DFT results

amorphous InGaZnO₄ (a-InGaZnO₄), Ga atom (bonded to 5 O; to 6 O without the defect; 2.32 Å from the defect) at an O vacancy holding two H (charge 0; as two H on metals; the missing O was bonded to 2 In, 1 Ga and 1 Zn; nearest metals In at 2.1 Å, Zn at 2.2 Å, Ga at 2.3 Å, In at 2.6 Å and Zn at 3.0 Å); HSE06 on r²SCAN geometries (remark: such values missed their lab check; a learned potential made the glass); ⁷¹Ga QCC (C_Q) 21.6 MHz
amorphous Ga₂O₃ (a-Ga₂O₃), Ga atom (with a share of the trapped electrons; neighbours O at 1.84, 1.89 and 1.93 Å; nearest metal Ga at 2.49 Å; 1.61 Å from the defect) at an O vacancy (charge 0; the missing O was bonded to 3 Ga; nearest metals Ga at 1.6 Å, Ga at 1.6 Å, Ga at 3.0 Å, Ga at 3.1 Å and Ga at 3.8 Å); HSE06 on r²SCAN geometries (remark: such values missed their lab check; a learned potential made the glass); ⁷¹Ga QCC (C_Q) 18.6 MHz; EFG asymmetry parameter η 0.75
amorphous oxide of Ga and Zn in the atomic ratio 1:5, Ga atom (bonded to 4 O; 3.18 Å from the defect) at an O vacancy holding two H (charge +2; as one H on metal and a hydroxyl; the missing O was bonded to 4 Zn; nearest metals Zn at 2.1 Å, Zn at 2.2 Å, Zn at 2.3 Å, Zn at 2.8 Å and Zn at 3.7 Å); r2SCAN meta-GGA (remark: such values missed their lab check; a learned potential made the glass); ⁷¹Ga QCC (C_Q) 8.8 MHz; EFG asymmetry parameter η 0.67
amorphous In-Ga oxide (In:Ga = 1:5), Ga atom (bonded to 4 O at 1.83 to 1.88 Å) (the higher in coupling of 2 such), defect-free, quenched sample 1; r2SCAN meta-GGA (remark: such values missed their lab check; a learned potential made the glass); ⁷¹Ga QCC (C_Q) 22.6 MHz; EFG asymmetry parameter η 0.24
non-crystalline In–Ga–Zn oxide with [In]:[Ga]:[Zn] = 1:3:2, Ga atom (bonded to 4 O; 2.95 Å from the defect) at interstitial H (charge +1; as a hydroxyl; nearest metals Ga at 2.4 Å, Zn at 2.5 Å, Zn at 2.8 Å, Zn at 2.9 Å and Zn at 2.9 Å); LAK on r²SCAN geometries (remark: such values missed their lab check; a learned potential made the glass); ⁷¹Ga QCC (C_Q) 25.8 MHz
non-crystalline In–Ga–Zn oxide with [In]:[Ga]:[Zn] = 2:2:1, Ga atom (bonded to 4 O at 1.82 to 1.86 Å), defect-free quenched configuration #6; r²SCAN with semicore states (remark: such values missed their lab check; a learned potential made the glass); ⁷¹Ga QCC (C_Q) -18.9 MHz
amorphous oxide of Ga and Zn in the atomic ratio 5:1, Ga atom (bonded to 4 O at 1.80 to 1.89 Å) (the higher in coupling of 2 such), defect-free quenched configuration #2; r2SCAN meta-GGA (remark: such values missed their lab check; a learned potential made the glass); ⁷¹Ga QCC (C_Q) -14.9 MHz; EFG asymmetry parameter η 0.53
non-crystalline In–Ga–Zn oxide with [In]:[Ga]:[Zn] = 3:1:1, Ga atom (bonded to 4 O; to 5 O without the defect; 3.67 Å from the defect) at interstitial H (charge +1; as a hydroxyl; nearest metals In at 2.5 Å, In at 2.8 Å, In at 2.9 Å, In at 3.1 Å and In at 3.1 Å); r2SCAN meta-GGA (remark: such values missed their lab check; a learned potential made the glass); ⁷¹Ga QCC (C_Q) 15.7 MHz; EFG asymmetry parameter η 0.23